compound  symmetry  case  theory  result
Ag4CuAl5  P-6m2  -0.75% uniaxial strain along [0001]  PBEsol  volume 15.6 Å^3/atom
BaCdSnH$_2$  P3m1  -  MACE-MPA-0 (machine-learned potential)  E$_{form}$ -0.40 eV/atom